DFT results

CsCuF3 (space group C2/c, #15)
functional: r²SCAN
remark: the magnetic order is undecided
magnetization M: 0.20 μ_B/atom

SrNiGe2 (space group Cmcm)
functional: r²SCAN
magnetization M: 0.00 μ_B/atom

tistarite (titanium(III) oxide), spin-restricted
functional: r2SCAN+U
E_form: -3.09 eV per atom
experiment: Ti2O3 (β, R-3c): formation enthalpy = -1520.9 kJ/mol (298 K)

CsLaSe2 (space group R-3m)
functional: r2SCAN+rVV10
compression modulus: 36 GPa

BaCu4SnSe4 (space group Amm2)
functional: HSE06
volume per atom: 22.6 Å³/atom

GdTi3Ni3Sn4 (space group R3m, #160)
functional: r²SCAN
max. atomic moment: 7.11 μ_B
magnetization: 0.39 T
Fermi-level spin polarization magnitude: 9 %
ferromagnetic stabilization energy relative to the lowest competing magnetic order: 0.0 meV per magnetic atom

KBaZn2Sb4 (space group P4mm, #99)
functional: r2SCAN+rVV10
E_form: -0.52 eV per atom

Hg2Ni2OF6 (space group Fd-3m)
functional: a study of an altermagnet's splitting in HSE06 (with r2SCAN+U's k-mesh correction)
remark: from a coarse k-mesh
average altermagnetic splitting ⟨ΔE⟩ from HSE06: 0.028 eV